Calculated properties

a rearranged form of fluorinated monoclinic ZrO2(-111), with F, after adsorbing 3.0 HF per nm², 1.33 nm² cell
functional: r²SCAN+rVV10
remark: a rebuilt layer, which a real surface needn't reach
mean Bader charge of added H bonded to 1 F: 0.75 e
mean bonded H-F interatomic distance, added H attached to 1 F: 1.022 Å

O-covered Al(100) at a coverage of 18.9 O atoms/nm², starting from the clean surface, in-plane supercell area: 1.27 nm2
functional: r²SCAN+rVV10
remark: a rebuilt layer, which a real surface needn't reach
mean Bader charge of added O bonded to 3 Al: -1.75 e
mean bonded O-Al interatomic distance, added O attached to 3 Al: 1.834 Å

Si(111), with one H on each top Si atom, after replacing 5.2 H per nm² by I, 1.15 nm² cell
functional: r²SCAN+rVV10
mean Bader charge of added I bonded to 1 Si: -0.52 e
mean bonded I-Si interatomic distance, added I attached to 1 Si: 2.463 Å

initially clean InP(110) with 2.0 adsorbed HF molecules per nm², in-plane supercell area: 1.47 nm2
functional: r²SCAN+rVV10
remark: a rebuilt layer, which a real surface needn't reach
mean Bader charge of added H bonded to 1 P: -0.49 e
mean bonded H-P interatomic distance, added H attached to 1 P: 1.417 Å

Cl-covered AlN(10$\bar{1}$0) at a coverage of 8.6 Cl atoms/nm², starting from the clean surface, in-plane supercell area: 0.93 nm2
functional: r²SCAN+rVV10
remark: a rebuilt layer, which a real surface needn't reach
mean Bader charge of added Cl bonded to 1 Al: -0.81 e
mean bonded Cl-Al interatomic distance, added Cl attached to 1 Al: 2.115 Å

a rearranged form of bare β-Ga2O3(010), after adsorbing 5.1 HF per nm², 1.37 nm² cell
functional: r²SCAN+rVV10
remark: a rebuilt layer, which a real surface needn't reach
mean Bader charge of added H bonded to 1 O: 0.64 e
mean bonded H-O interatomic distance, added H attached to 1 O: 0.981 Å

Br-substituted a-HfO$_2$, 6.7 of the initial 6.7 OH per nm² exchanged for Br, in-plane supercell area: 1.20 nm2
functional: r²SCAN+rVV10
remark: a rebuilt layer, which a real surface needn't reach; one patch of a glass that a learned potential made
mean Bader charge of added Br bonded to 2 Hf: -0.64 e
mean bonded Br-Hf interatomic distance, added Br attached to 2 Hf: 2.781 Å

H-covered TiN(100) at a coverage of 2.8 H atoms/nm², starting from the clean surface, in-plane supercell area: 0.71 nm2
functional: r²SCAN+rVV10
mean Bader charge of added H bonded to 1 Ti: -0.51 e
mean bonded H-Ti interatomic distance, added H attached to 1 Ti: 1.746 Å

α-cristobalite SiO2(101) with 4.9 single silanols per nm², after adsorbing 3.7 HF per nm², 1.63 nm² cell
functional: r²SCAN+rVV10
mean Bader charge of added F bonded to 1 Si: -0.87 e
mean bonded F-Si interatomic distance, added F attached to 1 Si: 1.582 Å

Br-covered NiAl(110) at a coverage of 8.7 Br atoms/nm², starting from the clean surface, in-plane supercell area: 0.92 nm2
functional: r²SCAN+rVV10
mean Bader charge (added Br bonded to 2 Al and 1 Ni): -0.67 e
mean Br-Ni bond length (added Br bonded to 2 Al and 1 Ni): 2.451 Å
mean Br-Al bond length (added Br bonded to 2 Al and 1 Ni): 2.639 Å

initially bare Ru(0001), after adsorbing 5.3 N per nm², 0.76 nm² cell
functional: r²SCAN+rVV10
mean Bader charge (added N bonded to 3 Ru, in an hcp hollow): -0.88 e
mean N-Ru bond length (added N bonded to 3 Ru, in an hcp hollow): 1.904 Å

4H-SiC(0001), with one H on each top Si atom, after replacing 1.0 H per nm² by F, in-plane supercell area: 0.98 nm2
functional: r²SCAN+rVV10
remark: on the hexagonally stacked one of this polytype's two terraces
mean Bader charge of added F bonded to 1 Si: -0.88 e
mean bonded F-Si interatomic distance, added F attached to 1 Si: 1.604 Å

hydroxylated MgO(111) surface (13.1 bridging OH per nm²) after adsorption of 1.1 HF per nm², in-plane supercell area: 0.92 nm2
functional: r²SCAN+rVV10
remark: a rebuilt layer, which a real surface needn't reach
mean Bader charge of added H bonded to 1 O: 0.56 e
mean bonded H-O interatomic distance, added H attached to 1 O: 0.959 Å

initially bare amorphous InGaZnO$_4$ surface after substitution of 2 Cl for each of 3.4 O atoms per nm², in-plane supercell area: 1.16 nm2
functional: r²SCAN+rVV10
remark: a rebuilt layer, which a real surface needn't reach; one patch of a glass that a learned potential made
mean Bader charge of added Cl bonded to 1 Ga: -0.59 e
mean bonded Cl-Ga interatomic distance, added Cl attached to 1 Ga: 2.142 Å

Si0.5Ge0.5(100)-(2×1), with one H on each dimer atom, after replacing 6.5 H per nm² by Cl, 1.23 nm² cell
functional: r²SCAN+rVV10
remark: one random arrangement of the alloy
mean Bader charge of added Cl bonded to 1 Si: -0.75 e
mean bonded Cl-Si interatomic distance, added Cl attached to 1 Si: 2.046 Å

initially bare rutile TiO2(110), after adsorbing 3.5 HCl per nm², 1.15 nm² cell
functional: r²SCAN+rVV10
remark: a rebuilt layer, which a real surface needn't reach; sensitive to the slab's thickness
mean Bader charge of added Cl bonded to 1 Ti: -0.60 e
mean bonded Cl-Ti interatomic distance, added Cl attached to 1 Ti: 2.351 Å

(0001) surface of β-Si$_3$N$_4$ carrying 6.0 fluorine atoms and 6.0 NH groups per nm², following HF adsorption to a coverage of 2.7 nm⁻², in-plane supercell area: 1.50 nm2
functional: r²SCAN+rVV10
remark: a rebuilt layer, which a real surface needn't reach
mean Bader charge of added F bonded to 1 Si: -0.87 e
mean bonded F-Si interatomic distance, added F attached to 1 Si: 1.615 Å

rearranged OH-terminated amorphous Al$_2$O$_3$ after adsorption of 5.4 HCl/nm², in-plane supercell area: 1.11 nm2
functional: r²SCAN+rVV10
remark: a rebuilt layer, which a real surface needn't reach; one patch of a glass that a learned potential made
mean Bader charge of added Cl bonded to 1 Al: -0.82 e
mean bonded Cl-Al interatomic distance, added Cl attached to 1 Al: 2.183 Å

GaN(0001) with every outermost Ga singly capped (OH:H$_2$O = 3:1), after adsorptive uptake of 3.8 HF nm⁻², in-plane supercell area: 1.05 nm2
functional: r²SCAN+rVV10
remark: a rebuilt layer, which a real surface needn't reach; the polar slab has an unscreened field; the starting surface has a lower form
mean Bader charge of added F bonded to 1 Ga: -0.77 e
mean bonded F-Ga interatomic distance, added F attached to 1 Ga: 1.821 Å

F-covered Ir(111) at a coverage of 1.3 F atoms/nm², starting from the clean surface, in-plane supercell area: 0.76 nm2
functional: r²SCAN+rVV10
mean Bader charge of added F bonded to 1 Ir: -0.59 e
mean bonded F-Ir interatomic distance, added F attached to 1 Ir: 1.942 Å

hydroxylated wurtzite ZnO(0001), with 5.6 bridging OH per nm², after replacing 5.5 OH per nm² by F, 1.08 nm² cell
functional: r²SCAN+rVV10
remark: the polar slab has an unscreened field
mean Bader charge of added F bonded to 3 Zn: -0.78 e
mean bonded F-Zn interatomic distance, added F attached to 3 Zn: 2.141 Å

HBr adsorbed on clean Ge(100)-p(2×2) with tilted dimers, 0.8 molecules nm⁻², in-plane supercell area: 1.28 nm2
functional: r²SCAN+rVV10
mean Bader charge of added H bonded to 1 Ge: -0.29 e
mean bonded H-Ge interatomic distance, added H attached to 1 Ge: 1.535 Å

initially bare W(110), after adsorbing 14.2 H per nm², 0.85 nm² cell
functional: r²SCAN+rVV10
mean Bader charge of added H bonded to 3 W: -0.47 e
mean bonded H-W interatomic distance, added H attached to 3 W: 1.991 Å

initially bare Mo(110), after adsorbing 4.8 S per nm², 0.84 nm² cell
functional: r²SCAN+rVV10
mean Bader charge of added S bonded to 3 Mo: -0.83 e
mean bonded S-Mo interatomic distance, added S attached to 3 Mo: 2.428 Å